Simulation summary

crystal; system; theory; remark; surface stress along the cell's 5.33 Å edge (positive if tensile) [N/m]; surface stress perpendicular to the cell's 5.33 Å edge (positive if tensile) [N/m]; magnitude of the shear surface stress along the cell's 5.33 Å edge [N/m]
unsupported 6-cation-layer slab model of the (11-20) surface of α-Ga2O3 (corundum, R-3c); indexed on a 5.0 × 5.0 × 13.4 Å cell, with 4 H2O taken up on each face per 39 Å² cell; r2SCAN+rVV10; not checked against measurements; -3.03; -1.01; 0.23